Relaxed structures from a DFT study of Ge on As's site at the Ga core of the perfect 60° dislocation in GaAs (F-43m)

They can include metastable forms and reference structures, such as a clean host or a free molecule. Learned potentials proposed many of the starting structures, and made any amorphous part.

The defect in the dipole's cell (As287Ga288Ge, charge -1), relaxed in r2SCAN:
576
Lattice="18.9511 -19.7375 -0.8986 22.6495 19.7375 0.508 0 0 16.0337" pbc="T T T"
As 24.811 -0.431 -0.214
As 23.013 -3.709 0.016
Ga 18.336 -2.879 0.001
Ga 25.318 -2.865 0.021
Ga 23.179 -6.171 0.144
As 16.101 -3.753 0.088
As 20.649 -16.86 0.209
Ga 23.028 -16.025 0.207
As 23.192 -13.558 0.237
As 25.609 -10.273 0.232
Ga 20.927 -9.453 0.224
As 20.873 -6.993 0.165
As 27.959 -6.915 0.21
Ga 16.268 -6.194 0.225
As 30.338 -3.425 0.201
Ga 16.121 -16.039 0.268
As 16.277 -13.583 0.326
Ga 25.555 -12.764 0.253
Ga 18.579 -12.743 0.266
As 18.624 -10.287 0.267
Ga 27.955 -9.433 0.272
Ga 30.301 -5.978 0.277
Ga 14.071 -9.479 0.386
As 14.014 -7.057 0.391
Ga 11.645 -3.02 0.418
As 11.138 -0.645 0.389
As 11.791 -10.287 0.51
Ga 32.885 -2.716 0.496
Ga 9.474 -6.373 0.621
As 7.162 -7.055 0.724
As 9.471 -3.99 0.745
As 40.43 -0.436 0.662
As 33.5 -0.301 0.75
Ga 35.906 0.448 0.694
As 36.461 2.87 0.836
Ga 5.171 -2.859 0.876
Ga 1.199 0.441 1.047
Ge 29.929 3.048 1.035
Ga 32.109 3.947 0.995
Ga 34.444 7.044 0.958
As 5.71 -0.441 1.074
Ga 8.136 0.329 1.069
As 8.824 2.744 1.139
As 32.147 6.344 1.057
Ga 27.579 7.057 1.238
Ga 29.815 10.272 1.162
Ga 11.357 3.452 1.267
As 11.316 6.005 1.252
Ga 13.652 6.927 1.329
As 13.658 9.449 1.278
As 27.525 9.483 1.256
Ga 25.334 13.586 1.339
Ga 25.455 3.732 1.416
As 18.406 6.153 1.41
As 25.32 6.181 1.353
Ga 20.714 6.98 1.405
As 20.671 9.443 1.377
Ga 16.003 10.275 1.351
Ga 22.977 10.278 1.351
As 23.029 12.736 1.38
As 16.064 12.763 1.356
Ga 18.426 13.56 1.398
As 25.504 16.039 1.419
As 14.444 -0.544 1.547
As 16.25 2.835 1.465
As 23.211 2.862 1.508
Ga 18.554 3.686 1.495
As 18.623 16.023 1.458
Ga 20.997 16.865 1.465
Ga 16.673 0.386 1.671
Ga 23.613 0.422 1.745
As 21.357 -0.441 1.758
As 28.261 -0.378 1.807
As 19.518 -3.717 2.028
Ga 21.793 -2.881 1.99
Ga 30.256 0.909 2.003
As 26.595 -3.667 2.068
Ga 14.932 -2.931 2.074
Ga 28.936 -2.77 2.132
Ga 19.539 -16.024 2.222
Ga 22.039 -12.736 2.242
As 22.092 -10.271 2.23
Ga 24.421 -9.455 2.227
As 17.42 -7.015 2.229
As 24.384 -6.982 2.164
Ga 19.697 -6.172 2.161
Ga 26.71 -6.14 2.19
As 17.205 -16.883 2.258
As 19.711 -13.565 2.262
Ga 15.177 -12.735 2.345
As 29.119 -10.314 2.296
Ga 17.482 -9.462 2.277
As 31.477 -6.88 2.312
As 15.2 -10.298 2.375
Ga 12.868 -6.268 2.413
As 12.749 -3.855 2.401
Ga 10.635 -9.529 2.536
Ga 33.855 -6.114 2.456
As 34.017 -3.631 2.506
As 10.612 -7.128 2.597
Ga 36.453 -2.857 2.57
As 36.976 -0.428 2.683
Ga 39.354 0.421 2.676
Ga 6.075 -6.212 2.752
Ga 8.461 -3.096 2.792
Ga 32.52 0.716 2.808
As 6.159 -3.779 2.854
Ga 35.451 3.778 2.865
As 35.539 6.204 2.94
As 2.273 -0.415 3.045
As 33.17 3.073 2.971
As 9.05 -0.728 3.096
Ga 4.65 0.436 3.076
As 5.207 2.864 3.107
Ga 7.654 3.621 3.138
Ga 28.806 3.818 3.06
Ga 30.989 7.094 3.072
As 30.963 9.502 3.142
As 7.761 6.114 3.163
As 28.724 6.252 3.213
Ga 10.14 6.894 3.235
As 12.667 2.706 3.31
As 24.115 9.452 3.347
Ga 12.488 10.327 3.261
Ga 26.399 10.299 3.273
As 26.427 12.737 3.326
Ga 13.145 0.234 3.429
As 26.606 2.916 3.432
Ga 14.987 3.637 3.426
As 14.878 6.124 3.357
As 21.885 6.159 3.414
Ga 17.207 6.967 3.4
Ga 24.168 7 3.358
As 17.18 9.445 3.363
Ga 19.511 10.264 3.381
As 19.573 12.73 3.399
Ga 21.903 13.564 3.394
Ga 24.434 16.889 3.439
As 19.764 2.858 3.525
Ga 22.04 3.701 3.495
As 22.098 16.022 3.459
As 17.895 -0.446 3.725
Ga 20.155 0.411 3.72
Ga 27.036 0.501 3.738
As 24.816 -0.435 3.793
As 23.013 -3.71 4.025
Ga 18.335 -2.881 4.01
Ga 25.318 -2.869 4.027
As 16.099 -3.756 4.096
As 20.65 -16.86 4.217
Ga 23.028 -16.026 4.215
As 23.192 -13.558 4.245
As 25.608 -10.273 4.241
Ga 20.927 -9.454 4.232
As 20.873 -6.993 4.174
As 27.959 -6.917 4.218
Ga 16.266 -6.196 4.233
Ga 23.179 -6.172 4.153
As 30.339 -3.43 4.204
Ga 16.128 -16.038 4.277
As 16.278 -13.583 4.334
Ga 25.555 -12.764 4.261
Ga 18.58 -12.743 4.274
As 18.624 -10.287 4.276
Ga 27.954 -9.435 4.282
Ga 30.301 -5.981 4.286
Ga 14.067 -9.484 4.393
As 14.011 -7.061 4.399
Ga 11.645 -3.021 4.426
As 11.139 -0.645 4.396
As 11.784 -10.293 4.518
Ga 32.886 -2.728 4.507
Ga 9.473 -6.374 4.628
As 7.162 -7.056 4.732
As 40.431 -0.436 4.671
As 33.52 -0.315 4.747
Ga 35.92 0.444 4.701
As 9.471 -3.99 4.753
As 36.471 2.867 4.845
Ga 5.171 -2.859 4.884
Ga 32.133 3.958 4.999
Ga 34.439 7.036 4.964
As 5.71 -0.441 5.082
Ga 8.135 0.329 5.077
Ga 1.2 0.441 5.056
As 8.823 2.743 5.147
As 29.885 3.121 5.137
As 32.129 6.351 5.06
Ga 27.577 7.055 5.221
Ga 29.815 10.272 5.165
Ga 11.357 3.452 5.275
As 11.316 6.004 5.26
Ga 13.651 6.927 5.337
As 13.657 9.449 5.286
As 27.525 9.481 5.258
Ga 25.333 13.586 5.346
Ga 25.448 3.736 5.418
As 18.406 6.153 5.418
As 25.319 6.183 5.359
Ga 20.714 6.981 5.412
As 20.671 9.443 5.385
Ga 16.003 10.275 5.359
Ga 22.977 10.278 5.357
As 23.029 12.736 5.388
As 16.064 12.763 5.364
Ga 18.425 13.559 5.406
As 25.504 16.039 5.427
As 16.25 2.836 5.474
As 23.208 2.86 5.518
Ga 18.554 3.686 5.503
As 18.623 16.023 5.467
Ga 20.998 16.864 5.474
As 14.444 -0.544 5.556
Ga 16.673 0.386 5.681
As 21.361 -0.44 5.767
As 28.276 -0.348 5.797
Ga 23.618 0.421 5.751
As 19.519 -3.717 6.036
Ga 21.794 -2.881 5.999
Ga 30.275 0.924 6.05
As 26.606 -3.652 6.076
Ga 14.932 -2.93 6.082
Ga 28.951 -2.756 6.135
Ga 19.542 -16.024 6.231
As 22.095 -10.268 6.239
Ga 24.424 -9.45 6.235
As 17.42 -7.015 6.237
As 24.39 -6.975 6.173
Ga 19.697 -6.172 6.17
Ga 26.717 -6.13 6.197
As 17.209 -16.884 6.267
As 19.713 -13.564 6.271
Ga 22.041 -12.733 6.25
As 29.12 -10.315 6.305
Ga 17.482 -9.462 6.285
As 31.477 -6.882 6.32
Ga 15.179 -12.733 6.352
As 15.199 -10.297 6.383
Ga 12.87 -6.268 6.421
As 12.75 -3.854 6.409
Ga 10.638 -9.526 6.545
Ga 33.856 -6.118 6.466
As 34.019 -3.636 6.517
As 10.613 -7.126 6.606
Ga 36.455 -2.86 6.579
As 36.979 -0.431 6.695
Ga 39.358 0.42 6.686
Ga 6.075 -6.212 6.76
Ga 8.461 -3.096 6.8
Ga 32.57 0.725 6.785
As 6.159 -3.779 6.862
Ga 35.461 3.785 6.865
As 35.539 6.209 6.948
As 33.171 3.084 6.978
As 9.05 -0.728 7.104
As 2.273 -0.415 7.054
Ga 4.651 0.436 7.084
As 5.209 2.864 7.115
Ga 7.655 3.621 7.146
Ga 30.997 7.108 7.088
Ga 28.765 3.904 7.156
As 7.762 6.114 7.171
As 28.716 6.311 7.227
Ga 10.14 6.894 7.244
As 30.964 9.512 7.15
As 12.666 2.706 7.317
Ga 12.489 10.325 7.27
Ga 26.399 10.298 7.277
As 26.427 12.737 7.332
Ga 13.143 0.234 7.436
As 26.598 2.917 7.435
Ga 14.985 3.637 7.433
As 14.878 6.125 7.365
As 21.885 6.159 7.421
Ga 17.207 6.968 7.408
Ga 24.167 7.002 7.366
As 17.18 9.445 7.372
As 24.115 9.453 7.354
Ga 19.51 10.264 7.389
As 19.573 12.729 7.407
Ga 21.902 13.563 7.402
Ga 24.434 16.889 7.447
As 19.763 2.859 7.533
Ga 22.039 3.702 7.504
As 22.099 16.022 7.468
As 17.898 -0.445 7.733
Ga 20.159 0.412 7.729
Ga 27.051 0.504 7.749
As 24.827 -0.428 7.8
As 23.017 -3.705 8.033
Ga 18.336 -2.88 8.019
Ga 25.324 -2.864 8.036
As 16.1 -3.755 8.105
As 20.654 -16.861 8.226
Ga 23.031 -16.025 8.223
As 25.609 -10.271 8.25
Ga 20.928 -9.452 8.24
As 20.875 -6.991 8.182
As 27.96 -6.914 8.227
Ga 16.267 -6.196 8.242
Ga 23.182 -6.168 8.161
As 30.339 -3.426 8.213
Ga 16.126 -16.038 8.282
As 16.278 -13.582 8.342
As 23.193 -13.557 8.253
Ga 25.556 -12.763 8.27
Ga 18.581 -12.742 8.282
As 18.625 -10.285 8.284
Ga 27.955 -9.433 8.29
Ga 30.302 -5.981 8.294
Ga 14.068 -9.483 8.403
As 14.012 -7.06 8.408
Ga 11.645 -3.02 8.434
As 11.138 -0.645 8.405
As 11.785 -10.292 8.527
Ga 32.883 -2.73 8.514
Ga 9.474 -6.372 8.637
As 7.162 -7.053 8.741
As 40.433 -0.438 8.681
Ga 35.916 0.445 8.707
As 9.471 -3.989 8.762
As 33.505 -0.311 8.752
As 36.465 2.869 8.849
Ga 5.171 -2.859 8.892
Ga 32.142 3.965 9.015
Ga 34.443 7.038 8.975
As 5.71 -0.441 9.091
Ga 8.136 0.329 9.086
Ga 1.202 0.441 9.065
As 29.903 3.11 9.141
As 32.131 6.356 9.073
As 8.823 2.744 9.156
Ga 29.816 10.276 9.178
Ga 11.357 3.452 9.284
As 11.316 6.004 9.269
Ga 13.652 6.927 9.346
Ga 27.566 7.074 9.25
As 13.658 9.449 9.295
As 27.522 9.495 9.27
Ga 25.448 3.74 9.433
As 18.404 6.153 9.426
As 25.315 6.187 9.37
Ga 20.713 6.982 9.42
As 20.67 9.443 9.393
Ga 16.004 10.274 9.368
Ga 22.976 10.279 9.366
As 23.029 12.736 9.396
As 16.065 12.761 9.374
Ga 18.426 13.557 9.415
Ga 25.333 13.587 9.353
As 25.504 16.04 9.435
As 16.248 2.835 9.481
As 23.209 2.862 9.525
Ga 18.55 3.687 9.51
As 18.624 16.021 9.476
Ga 20.999 16.863 9.483
As 14.444 -0.544 9.563
Ga 16.672 0.386 9.688
As 21.367 -0.438 9.775
As 28.275 -0.346 9.816
Ga 23.627 0.424 9.762
As 19.521 -3.715 10.045
Ga 21.797 -2.878 10.008
As 26.608 -3.648 10.086
Ga 14.932 -2.93 10.091
Ga 28.954 -2.756 10.148
Ga 30.273 0.918 10.095
Ga 19.544 -16.023 10.236
As 22.096 -10.266 10.247
Ga 24.425 -9.449 10.243
As 17.422 -7.014 10.246
As 24.391 -6.973 10.181
Ga 19.699 -6.17 10.178
Ga 26.718 -6.128 10.207
As 17.211 -16.884 10.27
As 19.714 -13.564 10.278
Ga 22.042 -12.732 10.258
As 29.12 -10.313 10.313
Ga 17.484 -9.46 10.293
As 31.477 -6.879 10.33
Ga 15.181 -12.731 10.361
As 15.201 -10.296 10.392
Ga 12.87 -6.267 10.43
As 12.75 -3.854 10.417
Ga 33.856 -6.116 10.474
As 34.017 -3.633 10.525
Ga 10.638 -9.525 10.555
As 10.613 -7.125 10.614
Ga 36.454 -2.86 10.586
As 36.974 -0.43 10.701
Ga 39.355 0.42 10.693
Ga 6.075 -6.211 10.77
Ga 8.461 -3.096 10.809
Ga 32.577 0.736 10.801
As 6.159 -3.778 10.871
Ga 35.466 3.788 10.874
As 33.176 3.091 10.991
As 35.541 6.211 10.958
As 9.05 -0.728 11.113
As 2.274 -0.416 11.063
Ga 4.651 0.435 11.093
As 5.209 2.864 11.125
Ga 30.998 7.109 11.104
Ga 7.655 3.621 11.156
Ga 28.767 3.901 11.161
As 7.762 6.114 11.18
As 28.717 6.31 11.236
As 30.964 9.513 11.16
As 12.667 2.706 11.326
Ga 10.141 6.894 11.252
Ga 12.489 10.327 11.279
Ga 26.394 10.307 11.29
As 26.425 12.743 11.341
Ga 13.145 0.234 11.445
As 26.598 2.92 11.446
Ga 14.986 3.637 11.443
As 14.878 6.124 11.374
As 21.881 6.16 11.429
Ga 17.207 6.967 11.417
Ga 24.163 7.004 11.379
As 17.181 9.445 11.381
As 24.113 9.455 11.363
Ga 19.511 10.263 11.398
As 19.573 12.729 11.416
Ga 21.903 13.563 11.411
As 19.758 2.858 11.538
Ga 22.032 3.703 11.509
As 22.099 16.021 11.477
Ga 24.434 16.888 11.456
As 17.897 -0.446 11.74
Ga 20.157 0.412 11.735
As 24.833 -0.424 11.814
Ga 27.059 0.509 11.778
As 23.019 -3.703 12.042
Ga 18.335 -2.88 12.026
Ga 25.326 -2.86 12.048
As 16.1 -3.755 12.113
As 20.649 -16.86 12.235
Ga 23.028 -16.025 12.232
Ga 20.929 -9.45 12.249
As 20.877 -6.989 12.19
As 27.96 -6.912 12.236
Ga 16.267 -6.195 12.25
Ga 23.183 -6.166 12.17
As 30.339 -3.422 12.226
Ga 16.134 -16.038 12.286
As 23.192 -13.557 12.262
Ga 25.556 -12.763 12.278
Ga 18.582 -12.741 12.29
As 18.626 -10.284 12.292
As 25.609 -10.271 12.258
Ga 27.955 -9.432 12.299
Ga 30.302 -5.978 12.303
As 16.281 -13.582 12.35
Ga 14.068 -9.483 12.412
As 14.012 -7.059 12.416
Ga 11.645 -3.02 12.443
As 11.139 -0.645 12.413
As 11.785 -10.291 12.536
Ga 32.883 -2.724 12.522
Ga 9.474 -6.372 12.646
As 7.162 -7.053 12.749
As 40.429 -0.436 12.689
Ga 35.911 0.444 12.717
As 9.471 -3.989 12.77
As 33.5 -0.306 12.767
Ga 5.171 -2.859 12.902
As 36.479 2.866 12.851
Ga 32.138 3.964 13.034
Ga 34.442 7.039 12.986
As 5.71 -0.442 13.099
Ga 8.135 0.329 13.094
Ga 1.2 0.442 13.073
As 29.896 3.122 13.14
As 32.131 6.355 13.086
As 8.824 2.743 13.165
Ga 29.816 10.274 13.19
Ga 11.357 3.452 13.292
As 11.316 6.004 13.277
Ga 27.565 7.077 13.262
As 13.658 9.449 13.303
As 27.52 9.498 13.275
Ga 25.434 3.739 13.443
As 18.405 6.153 13.435
As 25.314 6.187 13.377
Ga 13.652 6.927 13.354
Ga 20.714 6.981 13.431
As 20.671 9.443 13.403
Ga 16.004 10.275 13.376
Ga 22.977 10.278 13.377
As 23.029 12.736 13.406
As 16.065 12.763 13.382
Ga 18.426 13.559 13.423
Ga 25.334 13.586 13.365
As 25.504 16.039 13.445
As 16.25 2.836 13.49
As 23.196 2.861 13.526
Ga 18.553 3.686 13.52
As 18.623 16.023 13.484
Ga 20.997 16.864 13.491
As 14.445 -0.544 13.572
Ga 16.673 0.386 13.696
As 21.361 -0.44 13.781
As 28.287 -0.327 13.847
Ga 23.618 0.424 13.77
Ga 21.794 -2.88 14.016
As 19.519 -3.716 14.052
As 26.611 -3.643 14.096
Ga 14.932 -2.93 14.099
Ga 19.539 -16.023 14.247
As 24.392 -6.972 14.19
Ga 19.699 -6.17 14.186
Ga 26.719 -6.124 14.216
Ga 28.956 -2.741 14.162
Ga 30.255 0.978 14.218
As 17.204 -16.882 14.283
As 19.712 -13.564 14.288
Ga 22.041 -12.733 14.267
As 22.095 -10.266 14.255
As 29.12 -10.314 14.321
Ga 17.484 -9.459 14.301
Ga 24.425 -9.448 14.252
As 17.422 -7.013 14.254
As 31.477 -6.88 14.337
Ga 15.183 -12.729 14.369
As 15.202 -10.294 14.4
Ga 12.869 -6.267 14.438
As 12.75 -3.854 14.426
Ga 33.855 -6.114 14.482
As 34.016 -3.631 14.533
Ga 10.637 -9.527 14.565
As 10.613 -7.126 14.623
Ga 36.452 -2.857 14.595
As 36.97 -0.427 14.712
Ga 39.352 0.422 14.701
Ga 6.075 -6.212 14.779
Ga 8.461 -3.096 14.817
Ga 32.583 0.754 14.818
As 6.159 -3.779 14.88
Ga 35.481 3.789 14.871
As 33.202 3.102 14.997
As 35.547 6.213 14.966
As 9.05 -0.728 15.121
As 2.273 -0.415 15.071
Ga 4.651 0.436 15.101
As 5.208 2.864 15.132
Ga 30.992 7.099 15.122
Ga 7.654 3.621 15.163
Ga 28.769 3.888 15.182
As 7.762 6.114 15.188
As 28.71 6.303 15.236
As 30.965 9.506 15.17
As 12.667 2.706 15.335
Ga 10.14 6.894 15.26
Ga 12.489 10.327 15.286
Ga 26.399 10.299 15.303
As 26.585 2.915 15.439
As 14.878 6.124 15.382
As 21.885 6.159 15.439
Ga 17.207 6.967 15.426
Ga 24.168 7.001 15.39
As 17.18 9.445 15.389
As 24.115 9.453 15.373
Ga 19.511 10.264 15.407
As 19.573 12.73 15.424
As 26.427 12.737 15.352
Ga 21.903 13.563 15.42
Ga 13.144 0.234 15.453
As 19.763 2.859 15.55
Ga 14.987 3.637 15.451
Ga 22.039 3.702 15.522
As 22.099 16.022 15.485
Ga 24.434 16.889 15.465
As 17.897 -0.445 15.749
Ga 20.157 0.412 15.744
Ga 27.034 0.499 15.789
